Calculated properties

PBEsol predicts that sodium neptunium oxide (Na5NpO6) (C2/m) (remark: doubtful) has a mh* (harmonic average over directions) of 3.163 m0.